First-principles data

AlScO3 perovskite by HSE => calculated minimum direct band gap 6.77 eV
N4H16KMgZn6In2F21 (space group P1) by HSE => calculated minimum direct band gap 4.93 eV, calculated energy gap including spin-orbit interaction 4.69 eV
Co3BiO6 (space group C2/m), non-spin-polarized by r2SCAN+U => calculated minimum direct band gap 2.20 eV
Al2GeSb2SiO12 (space group Cmm2) by HSE => calculated minimum direct band gap 4.27 eV, calculated energy gap including spin-orbit interaction 4.28 eV